Compound  Space group  Theory  Result
YAlWO6  P-31c  r²SCAN shifted to the HSE06 gap  refractive index perpendicular to the c axis at 589 nm 2.12; index of refraction for c-polarized light (589 nm) 2.07
Ba2CuF6  Cmce, #64  DFT (r2SCAN)  electron effective mass along [001] 8.1 m_e; effective electron mass in the b direction 9.3 m_e